Simulation summary

Formula	Symmetry	Theory	Result	experiment
Li2PbGeS4	I-42m	r²SCAN	net magnetic moment 0.00 μB per atom	-
KCdSb	P4/nmm	r²SCAN	net magnetic moment 0.00 μB per atom	-
CdCl2-type CdBr$_{2}$	R$\bar{3}$m	vdW-DF3-opt2	density 5.24 g/cm³	density 5.2 g/cm³ (298 K)
V$_{5}$SiB$_{2}$	I4/mcm	GGA-PBE	shear modulus 172 GPa; Young's modulus 411 GPa	-